Q: What does a collision-limit estimate on CCSD(T)//PBE0-D3(BJ) give for the gas-phase reaction SiH3(SMe) → SiH3 + SMe (remark: not checked against measurements)?
A: The log10 of an upper bound on the high-pressure rate constant in s⁻¹ at 200 °C is -20.3, the log10 of an upper bound on the high-pressure rate constant in s⁻¹ at 300 °C is -13.7 and the log10 of an upper bound on the high-pressure rate constant in s⁻¹ at 400 °C is -9.0.

Q: What does rev-vdW-DF2 give for TaCp(CO)3 adsorbed on Si-terminated TaSi2(10-12) (remark: the surface itself rearranges)?
A: The Bader net charge Q<sub>ads</sub> is -0.88 e, the Δφ on adsorption at 2.04 nm² per adsorbate is -0.56 eV and the ω<sub>max</sub> of the adsorbate (harmonic) is 3158 cm-1.

Task: estimate the ωB97M-V//ωB97X-D3(BJ) result for the gas-phase dissociative ionization e⁻ + RhCp(PF3) → Rh(PF3) + Cp⁺ + 2 e⁻ (remark: not checked against measurements; a ground state's spin is unsure).
Answer: reaction threshold energy from thermochemistry at 0 K 11.10 eV

Q: What does DD-r2SCAN give for substitutional mercury on the hafnium site in monoclinic HfO<sub>2</sub> (P2<sub>1</sub>/c, no. 14) (global-minimum configuration found for each charge state) (remark: not checked against measurements)?
A: The trap level E<sub>t</sub> − E<sub>v</sub> (0/−) is 1.65 eV, the pressure derivative of the (0/-1) level position above the valence-band maximum is -5 meV/GPa and the d(E<sub>C</sub> − E<sub>T</sub>)/dp, 0/-1 level is 13 meV/GPa.

Task: estimate the HSE06 on r2SCAN geometries result for a Zn atom (neighbours O at 1.94, 1.96 and 1.97 Å; nearest metal Zn at 2.69 Å; 2.0 Å from the defect) at an O vacancy (charge +1; the missing O was bonded to 4 Zn; nearest metals Zn at 1.7 Å, Zn at 2.0 Å, Zn at 2.4 Å, Zn at 2.5 Å and Zn at 3.4 Å) in amorphous oxide of In and Zn in the atomic ratio 1:3 (remark: a learned potential made the glass; this form is never the stable one in HSE06).
Answer: s-projected atomic spin population (PAW sphere) 0.041 electrons, p-orbital spin population in the atom's PAW sphere 0.046 electrons and l = 2 spin population in the atom's PAW augmentation sphere 0.008 electrons

Q: What does transition-state theory on optB88-vdW//r2SCAN+rVV10 give for the reaction Ru(tmm)(CO)3 → Ru(tmm)(CO)2* + CO* (Ru(tmm)(CO)3 = tricarbonyl(trimethylenemethane)ruthenium) at a full inhibitor layer of ethanol (bound by EtOH → C2H5O* + ½ H2; 5.4 per nm²), less one molecule per cell, on bare Co(0001) (1.47 nm² cell, gas at 10 Pa) (remark: not checked against measurements; from a constrained structure, not a true saddle; the reference layer relaxed to a lower form; the top may be a constrained point on the way into the layer; with estimated vibrations)?
A: The log10 of the surface reaction rate constant relative to the adsorbed state, k in s⁻¹, T = 250 °C is 0.6.

Task: estimate the LAK on r2SCAN geometries result for an O atom (bonded to 3 In and 1 Zn; 2.68 Å from the defect) at an O vacancy holding two H (charge +2; as one H on metal and a hydroxyl; the missing O was bonded to 1 In and 3 Zn; nearest metals Zn at 1.8 Å, In at 2.0 Å, Zn at 2.4 Å, Zn at 2.4 Å and In at 3.6 Å) in non-crystalline In–Ga–Zn oxide with [In]:[Ga]:[Zn] = 5:1:6 (remark: such values missed their lab check; a learned potential made the glass; includes a lasting rearrangement of the glass).
Answer: C_Q (e²qQ/h) of ¹⁷O -1.51 MHz

Task: estimate the r2SCAN+rVV10 result for the reaction N-AlMe2* + NH3 + NH3 → N-AlMe(NH2)* + CH4 + NH3 (co-reactant's ligand exchange; following N-H* + AlMe3 → N-AlMe2* + CH4; the grafted Al is bonded to one N and one NH2 of the surface) on NH<sub>2</sub>- and H-covered AlN(10-10), each outermost Al bearing one NH<sub>2</sub> and each outermost N one H (in-plane supercell area 0.93 nm²).
Answer: transition-state interatomic distance of the H–N bond made in the reaction 1.06 Å, transition-state interatomic distance of the H–C bond made in the reaction 1.53 Å, transition-state interatomic distance of the Al–N bond made in the reaction 1.87 Å, transition-state interatomic distance of the N–H bond broken in the reaction, smaller of two values 1.22 Å, TS bond length of the longer of the two N–H bonds that are cleaved 1.87 Å and R(Al-C) in the transition-state geometry, bond broken 2.24 Å

Task: estimate the PBEsol on HSE06 geometries result for a carbon vacancy defect neighboring interstitial hydrogen in 4H-SiC (4H polytype, charge 0, spin 1/2, on the quasi-cubic site of C, about Cs symmetry, nucleus: Si with 4 C at 1.88 to 1.91 Å, 6.25 Å from the atom with the most spin) (remark: the isotropic part lacks core polarization).
Answer: isotropic HFCC of ²⁹Si -16.0 MHz and ²⁹Si dipolar hyperfine coupling T (A∥ = a<sub>iso</sub> + 2T) -1.99 MHz

Q: What does r2SCAN+rVV10//rev-vdW-DF2 give for cyclo[C(CHCH<sub>3</sub>)CHCHCHCH]* → cyclo[C(CHCH<sub>2</sub>)CHCHCHCH]* + H* on Si-terminated IrSi(011) (b < a < c) (remark: the same calculation in rev-vdW-DF2 missed its lab check)?
A: The reaction barrier measured from the adsorbed reactant is 1.24 eV and the saddle-point energy with respect to the gaseous reactant is -1.42 eV.

Q: What does r2SCAN give for Na<sub>2</sub>PdH<sub>2</sub> (I4/mmm, no. 139) (relaxed using the r2SCAN functional)?
A: The Sharvin conductance per unit area through the (001) plane is 0.0243 ×10¹⁵ S/m², the Sharvin conductance per unit area through the (100) plane is 0.109 ×10¹⁵ S/m², the Sharvin conductance per unit area through the (110) plane is 0.114 ×10¹⁵ S/m², the Sharvin conductance per unit area through the (101) plane is 0.105 ×10¹⁵ S/m² and the Sharvin conductance per unit area through the (111) plane is 0.112 ×10¹⁵ S/m².

Task: estimate the r2SCAN result for an O atom (bonded to 3 Ga; 3.02 Å from the defect) at an O vacancy holding two H (charge 0; as two H on metals; the missing O was bonded to 3 Ga; nearest metals Ga at 1.7 Å, Ga at 1.9 Å, Ga at 2.1 Å, Ga at 2.9 Å and Ga at 3.2 Å) in Ga<sub>2</sub>O<sub>3</sub> in the amorphous state (remark: such values missed their lab check; a learned potential made the glass).
Answer: C_Q (e²qQ/h) of ¹⁷O 6.22 MHz and electric field gradient asymmetry parameter 0.37

Q: What does ωB97M-V//r2SCAN+rVV10 give for the reaction Mo(CO)6 → Mo(CO)5* + CO at a full inhibitor layer of aniline (bound by aniline + OH* → C6H6N* + H2O; 4.5 per nm²), less one molecule per cell, on amorphous Al<sub>2</sub>O<sub>3</sub> surface with an OH density of 7.2 nm⁻² (in-plane cell area 1.11 nm²) (remark: not checked against measurements; one patch of a glass that a learned potential made; the slab has a lower form)?
A: The energy of the adsorbed products relative to the separated reactants is 1.66 eV and the net reaction energy with reactants and products at infinite separation is 1.85 eV.

Q: What does PBEsol give for Zn-doped monoclinic Hf<sub>0.5</sub>Zr<sub>0.5</sub>O<sub>2</sub> (P21/c) with Zn on 3.12% of cation sites and charge-compensating vacancies on 1.56% of O sites (0% biaxial strain relative to the polar phase's (111) plane, lowest-energy orientation for this phase, one Zr<sub>16</sub>Hf<sub>15</sub>ZnO<sub>63</sub> SQS cell) (remark: not checked against measurements; the monoclinic phase is strongly distorted)?
A: The direction-averaged clamped-strain static permittivity is 26.9, the clamped out-of-plane static permittivity, long axis ≈55° and twofold axis ≈55° from the film normal, normal within its acute angle is 22.3, the mean optical dielectric constant is 5.09, the lowest principal low-frequency permittivity at constant strain, electronic plus ionic is 17.5, the middle principal static relative permittivity at fixed strain is 24.2 and the maximum principal static dielectric constant, strain-clamped is 39.0.

Q: What does r2SCAN+rVV10 give for a bilayer of H-MoSTe (Te-Mo-S from the bottom) on WSe2 with its upper layer shifted 5/12 of the cell's long diagonal from AbA AbA stacking (sites lettered from the bottom, anions in capitals, strained to a common lattice, AbA BcB is at 1/3) (remark: not checked against measurements)?
A: The relative energy with respect to AbA BcB stacking is 6.48 meV per unit cell, the vdW gap d<sub>vdW</sub> (atomic plane to atomic plane) is 3.569 Å and the electrostatic potential jump from the vacuum below to the vacuum above is -1476.6 mV.

Q: What does PBEsol ΔSCF on HSE06 geometries give for an Al atom (bonded to 4 O at 1.75 to 1.80 Å; 2.4 Å from the defect's centre; 4.2 Å into the amorphous Al2O3 from the interface) at an O vacancy (charge +2; 4.4 Å into the amorphous Al2O3 from the interface) in a stack of a-Al<sub>2</sub>O<sub>3</sub>/a-SiO<sub>2</sub> stack (remark: atoms' shifts narrowly missed their lab check; one small model of the interface; includes a wider rearrangement of the stack; the frozen core made Al's shifts 12% off in test molecules; not converged with the cell's size)?
A: The Al 2p core-electron binding energy shift (ΔCEBE), zeroed at the interior average of the amorphous Al<sub>2</sub>O<sub>3</sub> film without the defect is 1.41 eV and the Al 2p core-level shift in the initial-state approximation, relative to the average for atoms inside the amorphous Al<sub>2</sub>O<sub>3</sub> in the absence of the defect is 1.45 eV.

Q: What does r2SCAN give for an O vacancy holding two H in amorphous In-Ga-Zn oxide (In:Ga:Zn = 1:1:4) (mean over sites) (remark: a learned potential made the glass; not checked against measurements)?
A: The lowest single-step E<sub>a</sub> (2 M–H → M–H + O–H, q = 0) is 1.51 eV and the lowest barrier for a single H hop between metal atoms, charge state 0 is 0.75 eV.

Q: What does r2SCAN+rVV10 give for wurtzite-type Al<sub>0.75</sub>Sc<sub>0.25</sub>N containing O at 6.25% of anion sites and charge-balancing cation vacancies at 2.08% of cation sites ((0001) film, +2% epitaxial strain, one Al<sub>35</sub>Sc<sub>12</sub>N<sub>45</sub>O<sub>3</sub> SQS supercell, single-domain state) (remark: this method missed its lab check)?
A: The piezoelectric charge constant d<sub>33</sub>,f of a clamped film, perpendicular to the film plane is 12.69 pm/V.

Task: estimate the HSE06 result for V_Si near the SiO<sub>2</sub>/Si<sub>0.75</sub>Ge<sub>0.25</sub>(001) interface (Si<sub>0.75</sub>Ge<sub>0.25</sub> pseudomorphic to Si) (in Si<sub>0.75</sub>Ge<sub>0.25</sub>, 2.0 Å from interface 2, bonded to 4 Si atoms) (remark: one site in one model; one charge is only metastable; the defect moves or rebonds away from this site; includes a wider rearrangement of the stack; not converged with the cell's size; this method missed its lab check; includes rebonding).
Answer: mass-weighted displacement ΔQ between charge states 0 and -2 7.7 amu^½ Å

Task: estimate the PBEsol + non-self-consistent spin-orbit coupling on rescaled r2SCAN geometries result for a self-supporting film (orientation (0001), thickness 0.8 nm) of MoP (P-6m2, no. 187) (5-atomic-layer slab, Mo termination on both surfaces, 300 K, current ∥ [11-20]) (remark: not checked against measurements; functionals differ widely on its moments).
Answer: ballistic conductance per unit width 10.3 G₀/nm, ballistic conductance normalised to cross-sectional area 1.01 ×10¹⁵ S/m², conductance per unit cross section relative to bulk in the ballistic limit 1.61 and σ/σ<sub>bulk</sub> (same constant τ) 0.831

Task: estimate the PBEsol result for tetragonal (P42/nmc) ZrO<sub>2</sub> co-doped with Al on 6.25% and Ga on 6.25% of the cation sites, with compensating vacancies on 3.12% of the O sites (0 GPa, Zr<sub>28</sub>Al<sub>2</sub>Ga<sub>2</sub>O<sub>62</sub> quasirandom supercell, single configuration) (remark: the same calculation in r2SCAN+rVV10 missed its lab check; the polar phase is strongly distorted; the tetragonal cell is distorted, and is tetragonal only on average).
Answer: relative energy with respect to the ferroelectric Pca2_1 phase -23.9 meV per formula unit

Q: What does PBE0-D3(BJ)//ωB97X-D3(BJ) give for the gas-phase dissociative electron attachment e⁻ + AlCl2(NHtBu) → AlCl2 + NHtBu⁻ (remark: not checked against measurements)?
A: The reaction threshold energy from thermochemistry at 0 K is 3.48 eV.

Q: What does HSE06 on r2SCAN geometries give for an O atom (bonded to 2 In and 2 Zn; 3.41 Å from the defect) at interstitial H (charge +1; as a hydroxyl; nearest metals In at 2.6 Å, In at 2.7 Å, Zn at 2.8 Å, Zn at 3.0 Å and In at 3.1 Å) in low-density a-InGaZnO<sub>4</sub> model with ρ = 5.53 g·cm⁻³ (remark: such values missed their lab check; a learned potential made the glass)?
A: The C_Q (e²qQ/h) of ¹⁷O is -1.37 MHz.

Task: estimate the r2SCAN+rVV10 result for the short-circuited V/PbTiO<sub>3</sub>/V heterostructure (tetragonal P4mm film, all layers (001)-oriented) (17 cation planes thick, ending in PbO, bcc V strained to fit the film, abrupt single-domain model, planes counted from the interface that the polarization points away from) (remark: not checked against measurements; the electrode is strained by up to 7.9%).
Answer: cation–anion polar displacement along the film normal in cation plane 1 0.49 Å, cation–anion polar displacement along the film normal in cation plane 2 0.36 Å, cation–anion polar displacement along the film normal in cation plane 3 0.52 Å, cation–anion polar displacement along the film normal in cation plane 4 0.36 Å, cation–anion polar displacement along the film normal in cation plane 5 0.51 Å and cation–anion polar displacement along the film normal in cation plane 6 0.36 Å